DFT results

Cl2Fe2OS2Sr2 (I4/mmm, No. 139) by DFT-PBEsol => D(E) averaged from about 0.2 eV below to about 0.2 eV above E_F 0.425 states/eV per atom, spin polarisation of the electronic states near the Fermi level -62.27 %, modulus of rigidity (Hill average) 18.11 GPa, Hill-averaged Young's modulus 49.76 GPa, elastic stiffness coefficient c11 97.82 GPa, elastic stiffness coefficient c12 95.00 GPa